Calculated properties

compound, symmetry, method, remark, r2SCAN+U-derived photon energy of Mn(II) emission [eV]
tetragonal Sr2MgTeO6, -, "r²SCAN+U, scaled to measurement", -, 1.99
Ca3Ti2O7, Cmc2_1, "r²SCAN+U, scaled to measurement", "relaxed in a mixed state, so perhaps too high", 2.18
zinc-blende ZnS, F-43m, "r²SCAN+U, scaled to measurement", -, 2.21
CaZrTeO6, P312, "r²SCAN+U, scaled to measurement", -, 2.41